First-principles data

a stack of amorphous HfO2 between TiN(001) electrodes with 5.2 more O per nm² (interface 1) was studied in DFT-PBEsol (remark: one small model of the interface; the same calculation in HSE06 failed its lab check on electron barriers), where its barrier for holes between the metal Fermi level and the oxide valence band edge equals 1.80 eV.

Within hybrid DFT (HSE06), a Ti3AlC(001)/a-HfO2/Ti3AlC(001) sandwich structure (IF1) (remark: one small model of the interface; run without spin; this method failed its lab check on electron barriers) is found to have a barrier for holes between the metal Fermi level and the oxide valence band edge of 4.36 eV.